Computed values

r²SCAN+SOC run on Nb8Ru(101) surface (I4/mmm, No. 139), 9.2 Å thick layer (remark: doubtful: it includes the strain energy of another functional's geometry) finished: specific surface energy = 2.63 J m⁻²
MS-B86bl run on Ti2Te3(001) surface (C2/m, No. 12), 17.3 Å thick layer (remark: doubtful: it includes the strain energy of another functional's geometry) finished: specific surface energy = 0.29 J m⁻²